Calculated properties

r2SCAN+rVV10 run on AlSbI6 [P21/m] finished: energy of formation = -0.48 eV per atom
r²SCAN run on TiCu3Al2 [No. 194] finished: energy of formation = -0.28 eV per atom
r²SCAN run on Ti2Rh6B [Fm-3m] finished: energy of formation = -0.73 eV per atom
r²SCAN run on SrSi6N8 [No. 44] finished: energy of formation = -1.29 eV per atom
r²SCAN run on Rh3Sn2Si [No. 1] finished: energy of formation = -0.52 eV per atom
r²SCAN run on HfZr5N3 [No. 12] finished: energy of formation = -1.37 eV per atom
r2SCAN+rVV10 run on antiperovskite Sc3InN finished: energy of formation = -1.31 eV per atom
r2SCAN+U run on MgFeSiO4 [Pnma] finished: energy of formation = -2.68 eV per atom
HSE run on Zn4BeS5 [No. 119] finished: energy of formation = -0.99 eV per atom
r²SCAN run on ErFe2Si2 [I4/mmm] finished: energy of formation = -0.58 eV per atom
r²SCAN run on Na2GeS3 [No. 14] finished: energy of formation = -1.00 eV per atom
r2SCAN+U run on Li4Co2Si3O10 [No. 15] finished: energy of formation = -2.52 eV per atom
r²SCAN run on CuZn3 [No. 156] finished: energy of formation = -0.06 eV per atom [measured: CuZn3 (phase not stated): formation enthalpy = -30.1 kJ/mol (298 K)]
r²SCAN run on AgZnInTe3 [No. 8] finished: energy of formation = -0.42 eV per atom
r²SCAN run on MgZnSn2As4 [No. 82] finished: energy of formation = -0.33 eV per atom
r²SCAN run on LaPd6Sn4 [No. 187] finished: energy of formation = -0.67 eV per atom
HSE run on AlThSbO6 [P-31c] finished: energy of formation = -2.77 eV per atom
r2SCAN+rVV10 run on Ba2LuBiO6 [No. 148] finished: energy of formation = -2.76 eV per atom
r²SCAN run on Ti3Mn [No. 225] finished: energy of formation = -0.06 eV per atom
r²SCAN run on DyMg2In3 [No. 123] finished: energy of formation = -0.29 eV per atom
r²SCAN run on MgTi4N5 [No. 166] finished: energy of formation = -1.80 eV per atom
r²SCAN run on IrSbSe4 [No. 12] finished: energy of formation = -0.37 eV per atom
r²SCAN run on Ca3Hg [Pnma] finished: energy of formation = -0.35 eV per atom [measured: formation enthalpy = -118 kJ/mol (298 K, Knudsen effusion mass spectrometry)]
r²SCAN run on LiCu3Si [No. 63] finished: energy of formation = -0.15 eV per atom
r²SCAN run on Ag16Cd7RuSi8O32 [P1] finished: energy of formation = -1.45 eV per atom
r2SCAN+U+rVV10 run on CuMnCl3 [No. 148] finished: energy of formation = -1.20 eV per atom
r2SCAN+rVV10 run on Cs2Sn2O3 [No. 62] finished: energy of formation = -1.63 eV per atom
r²SCAN run on Mg5Ga7O15(OH) [P1], no spin finished: energy of formation = -2.33 eV per atom
r2SCAN+rVV10 run on Ga16Ge32Sb16Cl [No. 3], treated as non-magnetic finished: energy of formation = 0.03 eV per atom
r2SCAN+rVV10 run on CuV2Te4 [C2/m] finished: energy of formation = -0.41 eV per atom
r2SCANh run on ZrTi7Nb8Sb8O48 [No. 1] finished: energy of formation = -2.66 eV per atom
r2SCAN+rVV10 run on ordered GeSe0.75S0.25 [No. 2] finished: energy of formation = -0.23 eV per atom